compound & symmetry & system & functional & result & measured \\
\hline
monoclinic Ti2P5O16 & P2/c & - & r2SCAN & density 2.55 g/cm³; energy above competing phases 12 meV/atom; cohesive energy 5.71 eV/atom & - \\
Ba3Cu2O5 & Immm & - & r2SCAN & density 6.33 g/cm³; energy above competing phases 26 meV/atom; cohesive energy 4.84 eV/atom & - \\
cubic LuB12 & Fm-3m & spin-unpolarized & r2SCAN+rVV10 & density 4.92 g/cm³; cohesive energy 6.44 eV/atom; states at Fermi level 0.072 per eV per atom & LuB12 (UB12 type, Fm-3m): density 4.868 g/cm³ (powder, X-ray density) \\
rhombohedral Y4N3 & R-3m & - & PBEsol & density 5.59 g/cm³; energy above competing phases 1 meV/atom; states at Fermi level 0.20 per eV per atom & - \\